{"formula": "AlPt2Sc3", "sg": "#71", "case": "biaxially strained by -1% in the (001) plane", "xc": "r2SCAN+SOC", "electronic density of states near the Fermi level (within about 0.2 eV) [states/eV per atom]": 0.549, "energy relative to the unstrained structure [meV/atom]": 1.893, "mean biaxial stress (tension positive) [GPa]": -1.645}
{"formula": "Nb2AlC2", "sg": "#71", "xc": "DFT (PBEsol)", "minimum optical phonon frequency ω_min at the Γ point (imaginary modes negative) [1/cm]": 176.6}
{"formula": "GeSi10C", "sg": "P3m1", "xc": "AM05", "single-crystal elastic constant C44 [GPa]": 56.70, "ν_VRH": 0.245, "Vickers hardness (empirical model) [GPa]": 8.825, "isotropic aggregate VP [km/s]": 7.986, "aggregate shear-wave velocity VS [km/s]": 4.640, "elastic-constant Debye temperature TD [K]": 578.2}
{"formula": "LiScBaSSe2", "sg": "#63", "case": "biaxially strained by +1% in the (100) plane", "xc": "HISS", "mean atomic volume [Å³/atom]": 23.6}
{"formula": "ZnAu2Pt", "sg": "#99", "xc": "DFT-LDA", "electronic density of states near the Fermi level (within about 0.2 eV) [states/eV per atom]": 0.298, "average electron speed at the Fermi level [10⁵ m/s]": 9.821}
{"formula": "wolframite InTaO4", "sg": "P2/c", "case": "+0.5% uniaxial strain along [010]", "xc": "r2SCAN+SOC", "calculated E_gap [eV]": 4.25}
{"formula": "Sn4Sr2TeS5", "sg": "#5", "xc": "HSE06 hybrid DFT", "remark": "doubtful: it includes the strain energy of another functional's geometry", "energy relative to the composition-weighted average of SrSn2Te3 and SrSn2S3 in their Immm forms [meV/atom]": 10.55}
{"formula": "Na2LiAg3C6", "sg": "R32", "xc": "r2SCAN meta-GGA", "a [Å]": 7.188, "unit-cell edge length c [Å]": 15.87, "crystallographic density Dx [g/cc]": 3.147, "mean nearest-neighbor separation [Å]": 1.749, "mean nearest-neighbour (NN) distance of silver for a coordination number of 2 [Å]": 2.034}
{"formula": "CdMgSi2As4", "sg": "#82", "case": "ε = +2.4% along [110], all other strain components zero", "xc": "r2SCAN meta-GGA", "low-frequency dielectric constant": 12.6}
{"formula": "GaNa3P2O8", "sg": "#12", "case": "in the Na3InP2O8 lattice", "xc": "HSE06 hybrid DFT", "calculated Eg^dir [eV]": 5.811}
{"formula": "Zr3MgN", "sg": "#47", "case": "biaxially strained by -3.6% in the (100) plane", "xc": "HISS", "electronic density of states near the Fermi level (within about 0.2 eV) [states/eV per atom]": 0.330, "energy relative to the unstrained structure [meV/atom]": 44.12, "mean biaxial stress (tension positive) [GPa]": -11.07}
{"formula": "Hf2TiS5Se", "sg": "Cm", "case": "+1.5% uniaxial strain along [100]", "xc": "PET-OMAD-S+D3(BJ) (machine-learned potential)", "remark": "without LO-TO splitting", "highest Γ-point phonon frequency [1/cm]": 340}
{"formula": "IrSrGe3", "sg": "#42", "xc": "optB86b-vdW", "mean atomic volume [Å³/atom]": 20.6}
{"formula": "γ′-GaSe", "case": "at 3 gigapascals", "xc": "HSE06+D3", "volume change [%]": -8.710}
{"formula": "Ti2NbSn", "sg": "Ama2", "xc": "MACE-MPA-0 (machine-learned potential)", "minimum optical phonon frequency ω_min at the Γ point (imaginary modes negative) [1/cm]": 82.38}
{"formula": "K2Li2HfSe4", "sg": "C2/m", "xc": "SOGGA", "mean atomic volume [Å³/atom]": 23.3}
{"formula": "BiCdLiF6", "sg": "#143", "xc": "RPA@r2SCAN", "formation energy [eV per atom]": -2.56}
{"formula": "CuZn4Si", "sg": "#123", "xc": "r2SCAN meta-GGA", "electronic density of states near the Fermi level (within about 0.2 eV) [states/eV per atom]": 0.248, "Drude ħω_p (rms average over x, y and z) [eV]": 7.456, "in-plane Drude plasma frequency [eV]": 7.505, "ħω_p,c [eV]": 7.356, "bulk resistivity × MFP, directional mean [10⁻¹⁶ Ω m²]": 10.76, "product of resistivity and electron mean free path in the ab plane [10⁻¹⁶ Ω m²]": 10.72}
{"formula": "In4AsPSb2", "sg": "#8", "case": "+2.4% [010]/[100] shear strain", "xc": "r2SCAN0", "energy relative to the unstrained structure [meV/atom]": 1.273, "shear stress component [GPa]": 0.562}
{"formula": "zinc-blende BeS", "case": "biaxially strained by +1% in the (111) plane", "xc": "HSE06 hybrid DFT", "calculated E_gap [eV]": 4.13, "expt.": "unstrained BeS (F-43m): band gap 5.5 eV"}
{"formula": "LuLi2GaS4", "sg": "I-4", "xc": "PET-OMat-S (machine-learned potential)", "bulk modulus B0 [GPa]": 38}
{"formula": "CaLa2Se4", "sg": "Fd-3m", "xc": "r2SCAN meta-GGA", "formation energy [eV per atom]": -2.23}
{"formula": "CaOBr", "sg": "#12", "xc": "optB88-vdW", "mean atomic volume [Å³/atom]": 21.8}
{"formula": "Li2LaGaO4", "sg": "I-42m", "xc": "r2SCAN+D3(BJ)-ATM", "remark": "without LO-TO splitting", "highest Γ-point phonon frequency [1/cm]": 632}
{"formula": "Cs3TeO4H", "sg": "#215", "xc": "mBJ", "hole eff. mass (directional harmonic avg.) [m_e]": 1.206}
{"formula": "AlGaInBAs3N", "sg": "#1", "xc": "PET-MAD-S 1.6 (machine-learned potential)", "G_VRH [GPa]": 53.36, "polycrystalline Young's modulus (Hill) [GPa]": 134.4, "frequency of the highest optical mode at Γ in the computed cell [1/cm]": 801.4, "energy relative to the composition-weighted average of InGaAlBAs4 and InGaAlBN4 in their I-4 forms [meV/atom]": 132.1, "ν_VRH": 0.260, "isotropic aggregate VP [km/s]": 5.565}
{"formula": "Gd3ScO", "sg": "Pm-3m", "case": "at 4.5 GPa", "xc": "HISS", "remark": "not the ground state", "magnetization M [μB/atom]": 4.95}
{"formula": "B4 MgSe", "case": "biaxially strained by +1.2% in the (10-10) plane", "xc": "PET-MAD-S 1.6 (machine-learned potential)", "mean atomic volume [Å³/atom]": 26.7}
{"formula": "KRbCl2", "sg": "#225", "xc": "PET-MAD-S 1.6 (machine-learned potential)", "remark": "without LO-TO splitting", "highest Γ-point phonon frequency [1/cm]": 140}
{"formula": "Ba3Sc2ZrS9", "sg": "P-3m1", "xc": "DFT (PBEsol)", "elastic-constant Debye temperature TD [K]": 308.2}
{"formula": "Li2IBr", "sg": "#122", "xc": "r2SCAN+D3(BJ)-ATM", "electron effective mass [m_e]": 0.38}
{"formula": "Mg2SeTe", "sg": "#166", "xc": "HSE06 hybrid DFT", "calculated E_gap [eV]": 1.14}